Simulation summary

Within optB88-vdW on rev-vdW-DF2 geometries, an ordered monolayer of the thiol C11H24OS (R-SH → RS* + ½ H2, R = 11-hydroxyundecyl) on adsorbate-free Cu(111) surface (5.21 molecules/nm², 2 per cell) (remark: not checked against measurements; noisy by about 0.05 eV) is found to have a work function of the uncoated surface of 5.09 eV.